Simulation summary

When GaInP2 (space group R3m) (on the lattice of InGaAs2) is calculated with CHGNet 0.3.0 (machine-learned potential), the lowest optical phonon at the zone centre (negative if imaginary) is 51.55 cm⁻¹. We ran r2SCAN on a two-dimensional crystal of ZrHf2S2Se4 (+1.5% uniaxial strain in its plane, at right angles to a shortest lattice vector) and found that its lowest optical phonon at the zone centre (negative if imaginary) is 53.54 cm⁻¹. When D019 Cd3Mg (space group P6_3/mmc) is calculated with PBE, the lowest optical phonon at the zone centre (negative if imaginary) is 51.56 cm⁻¹. When SnCO4 (space group I-4) is calculated with PBE, the lowest optical phonon at the zone centre (negative if imaginary) is 148.2 cm⁻¹, the mean electronic relative permittivity is 3.448, the long-wavelength refractive index (mean over directions) is 1.857 and the birefringence (extraordinary less ordinary index) is 0.012. We ran PBE on Ba2SiN2Cl2 (space group C2/m) (on the lattice of Sr2SiN2Cl2) and found that its lowest optical phonon at the zone centre (negative if imaginary) is 70.56 cm⁻¹, its mean electronic relative permittivity is 3.883 and its long-wavelength refractive index (mean over directions) is 1.970. We ran vdW-DF-cx on MoZrN2 (space group P-6m2) (-0.5% biaxial strain in the (0001) plane) and found that its lowest optical phonon at the zone centre (negative if imaginary) is 108.2 cm⁻¹. When Sn3Sb4 (space group P6_3/m) is calculated with PET-MAD-S 1.6 (machine-learned potential), the lowest optical phonon at the zone centre (negative if imaginary) is -31.27 cm⁻¹. We ran PBEsol on Zn2MgSe3 (space group P3m1) and found that its lowest optical phonon at the zone centre (negative if imaginary) is 29.32 cm⁻¹, its mean electronic relative permittivity is 6.437 and its long-wavelength refractive index (mean over directions) is 2.537.